PBE0-D3(BJ)//ωB97X-D3(BJ) predicts that the dipolar dissociation (DD) channel e⁻ + IrH(PF3) → H⁻ + [Ir(PF3)]⁺ + e⁻ (gas phase) (remark: not checked against measurements; includes a large, rough spin-orbit shift) has a reaction threshold energy from thermochemistry at 0 K of 10.34 eV.

CCSD(T)//ωB97X-D3(BJ) gives the gas-phase DI channel e⁻ + MoO2FCl → 2e⁻ + MoOFCl⁺ + O (remark: not checked against measurements; some of this molecule's thresholds have a large triples correction) a reaction threshold energy from thermochemistry at 0 K of 15.66 eV.

PBE0-D3(BJ)//ωB97X-D3(BJ) predicts that the gas-phase dissociative electron attachment e⁻ + BEt2Cl → BEtCl⁻ + C2H5 (remark: not checked against measurements) has a reaction threshold energy from thermochemistry at 0 K of 3.66 eV.

ωB97M-V//ωB97X-D3(BJ) predicts that the gas-phase dissociative electron attachment e⁻ + GaH3(NCMe) → GaH2(NCMe)⁻ (as loosely held pieces) + H (NCMe: acetonitrile) (remark: not checked against measurements) has a reaction threshold energy from thermochemistry at 0 K of 2.28 eV.

PBE0-D3(BJ)//ωB97X-D3(BJ) gives the electron-induced loss of a singly charged fluorine cation from gas-phase PtF4 leaving neutral PtF3 and 2 free electrons (remark: not checked against measurements) a reaction threshold energy from thermochemistry at 0 K of 20.49 eV.

r²SCAN-D4//ωB97X-D3(BJ) predicts that the gas-phase dissociative electron attachment e⁻ + SiCl(OEt) → SiCl⁻ + OEt (remark: not checked against measurements; a structure keeps a stray imaginary mode) has a reaction threshold energy from thermochemistry at 0 K of 3.17 eV.

ωB97M-V//ωB97X-D3(BJ) gives the gas-phase dissociative ionization e⁻ + In(O)Me → InO + CH3⁺ + 2 e⁻ (remark: not checked against measurements) a reaction threshold energy from thermochemistry at 0 K of 11.88 eV.

B2GP-PLYP-D3(BJ)//ωB97X-D3(BJ) predicts that the dipolar dissociation (DD) channel e⁻ + MoCl2(OH) → Cl⁻ + [MoCl(OH)]⁺ + e⁻ (gas phase) (remark: not checked against measurements) has a reaction threshold energy from thermochemistry at 0 K of 8.47 eV.

B2GP-PLYP-D3(BJ)//ωB97X-D3(BJ) gives the gas-phase dissociative electron attachment e⁻ + CF3CH=CHCF3 → CF3CHCH⁻ + CF3 (parent molecule: (E)-1,1,1,4,4,4-hexafluoro-2-butene) (remark: not checked against measurements) a reaction threshold energy from thermochemistry at 0 K of 3.02 eV.

CCSD(T)//ωB97X-D3(BJ) predicts that the gas-phase dissociative ionization e⁻ + AsMe3 → AsMe2 + CH3⁺ + 2 e⁻ (remark: not checked against measurements) has a reaction threshold energy from thermochemistry at 0 K of 12.55 eV.

PBE0-D3(BJ)//ωB97X-D3(BJ) predicts that the gas-phase ion-pair formation e⁻ + InBr3(PMe3) → InBr2(PMe3)⁺ + Br⁻ + e⁻ (remark: not checked against measurements) has a reaction threshold energy from thermochemistry at 0 K of 6.41 eV.

ωB97M-V//ωB97X-D3(BJ) predicts that the gas-phase dissociative electron attachment e⁻ + SiF3(SH) → SiF3 + SH⁻ (remark: not checked against measurements) has a reaction threshold energy from thermochemistry at 0 K of 1.93 eV.

ωB97M-V//ωB97X-D3(BJ) predicts that the gas-phase dissociative electron attachment e⁻ + SiCl2(NiPr2) → SiCl2 + NiPr2⁻ (remark: not checked against measurements) has a reaction threshold energy from thermochemistry at 0 K of 1.30 eV.

B2GP-PLYP-D3(BJ)//ωB97X-D3(BJ) gives the gas-phase ion-pair formation e⁻ + GaCl3(OMe2) → GaCl2(OMe2)⁺ + Cl⁻ + e⁻ (remark: not checked against measurements) a reaction threshold energy from thermochemistry at 0 K of 7.43 eV.

r²SCAN-D4//ωB97X-D3(BJ) predicts that the gas-phase dissociative ionization e⁻ + Zr(NMe2)2(OH)2 → Zr(NMe2)(OH)2⁺ + NMe2 + 2 e⁻ (remark: not checked against measurements) has a reaction threshold energy from thermochemistry at 0 K of 9.30 eV.

B2GP-PLYP-D3(BJ)//ωB97X-D3(BJ) predicts that the Ir(CO)4⁻ + H dissociation channel of electron attachment to an isolated IrH(CO)4 molecule (remark: not checked against measurements) has a reaction threshold energy from thermochemistry at 0 K of -0.05 eV.

CCSD(T)//ωB97X-D3(BJ) gives the gas-phase ion-pair formation e⁻ + Zr(OMe) → Zr⁺ + OCH3⁻ + e⁻ (remark: not checked against measurements; an atom's spin-orbit lowering may be too small) a reaction threshold energy from thermochemistry at 0 K of 10.03 eV.

CCSD(T)//ωB97X-D3(BJ) gives the MoO2Cl⁻ + I dissociation channel of electron attachment to an isolated MoO2ClI molecule (remark: not checked against measurements; some of this molecule's thresholds have a large triples correction; a ground state's spin is unsure) a reaction threshold energy from thermochemistry at 0 K of 0.44 eV.

PBE0-D3(BJ)//ωB97X-D3(BJ) predicts that the gas-phase DI channel e⁻ + IrF(CO) → 2e⁻ + Ir(CO)⁺ + F (remark: not checked against measurements) has a reaction threshold energy from thermochemistry at 0 K of 12.75 eV.

r²SCAN-D4//ωB97X-D3(BJ) gives the gas-phase dissociative electron attachment e⁻ + Si(OEt)3 → Si(OEt)2⁻ + OEt (remark: not checked against measurements; a structure keeps a stray imaginary mode) a reaction threshold energy from thermochemistry at 0 K of 2.89 eV.

CCSD(T)//ωB97X-D3(BJ) gives the electron-induced loss of a singly charged oxygen cation from gas-phase MoO(OH) leaving neutral Mo(OH) and 2 free electrons (remark: not checked against measurements; a large triples correction) a reaction threshold energy from thermochemistry at 0 K of 20.28 eV.

CCSD(T)//ωB97X-D3(BJ) gives the gas-phase dissociative ionization e⁻ + Si(NCO)3 → Si(NCO)2⁺ + NCO + 2 e⁻ (remark: not checked against measurements) a reaction threshold energy from thermochemistry at 0 K of 12.40 eV.

B2GP-PLYP-D3(BJ)//ωB97X-D3(BJ) predicts that the gas-phase dissociative ionization e⁻ + InH3(NHMe2) → InH2(NHMe2) + H⁺ + 2 e⁻ (remark: not checked against measurements) has a reaction threshold energy from thermochemistry at 0 K of 16.68 eV.

CCSD(T)//ωB97X-D3(BJ) gives the gas-phase dissociative ionization e⁻ + CFCl2Br → CFCl2 + Br⁺ + 2 e⁻ a reaction threshold energy from thermochemistry at 0 K of 14.19 eV.